First-principles data

Q: What does DFT-r2SCAN give for substitutional P on the N site in Ga7N3As4 in R3, #146 (1 in 6)?
A: The substitution energy is -0.40 eV.

Q: What does DFT-r2SCAN give for Ru substituting for Fe in LiNbFeSn in F-43m (1 in 8)?
A: The lattice constant a is 6.144 Å, the mean distance from the doped site to its 8 nearest neighbours is 2.711 Å and the change in volume per atom is 1.247 %.

Task: estimate the DFT-PBEsol result for Sc substituting for Zr in ZrMnFeP2 in I-4m2 (1 in 5).
Answer: substitution energy -0.18 eV

Task: estimate the DFT-r2SCAN result for CaZrGe2O7 in C2, #5.
Answer: density 4.349 g/cm³, mean distance to the nearest neighbour 1.827 Å, lattice constant a 7.016 Å, lattice constant b 8.823 Å, lattice constant c 4.891 Å and β of the conventional cell 101.4 °

Q: What does HISS give for substitutional Br on the Te site (7-fold site) in Sc7Si2Te2 in Imm2, #44 (1 in 6)?
A: The density of states within about 0.4 eV of the Fermi level is 0.540 states/eV per atom.

Task: estimate the PBE0 result for FrAg3S2 in P-3m1, #164.
Answer: onset of strong absorption (10 per μm) 4.025 eV, reflectance at 589 nm 12.85 %, refractive index at 589 nm 2.117, extinction coefficient at 589 nm 0.000, refractive index at 193 nm 1.909 and extinction coefficient at 193 nm 1.942

Task: estimate the r²SCAN+rVV10 result for TaWS4 in Pmma, #51.
Answer: density of states within about 0.4 eV of the Fermi level 0.398 states/eV per atom

Q: What does vdW-DF2 give for KNaPdAs2 in Cmcm, #63?
A: The volume is 26.7 Å³/atom.